Computed values

When the (001) surface of Pt2Ni (I4/mmm) (16.5 Å film) is calculated with rVV10, the vacuum work function is 5.78 eV. When the (100) face of Cr7V (I4/mmm) (thickness t = 10.0 Å) is calculated with r²SCAN+rVV10, the vacuum work function is 4.96 eV. We ran GGA-PBEsol on the (11-20) face of Co2FeNi (R3m) (thickness t = 7.4 Å) and found that its vacuum work function is 4.40 eV. We ran r²SCAN+D4 on the (100) face of AgMgSr (Pnma) (thickness t = 7.7 Å) and found that its vacuum work function is 3.31 eV. We ran WC on a neutral silver vacancy in a sheet of Ag2Br6Ru (simulation box of 36 atoms) and found that its vacuum work function is 6.04 eV. When the (10-10) face of Au2InLa (P6_3/mmc) (thickness t = 12.5 Å) is calculated with r²SCAN+D4+SOC, the vacuum work function is 3.44 eV. We ran r²SCAN+D3(BJ)-ATM on the (100) face of MgRhZr (P4/nmm) (thickness t = 9.7 Å) and found that its vacuum work function is 3.79 eV. We ran vdW-DF3-opt1 on the (110) face of CaInLaZn (F-43m) (thickness t = 10.7 Å) and found that its vacuum work function is 3.50 eV.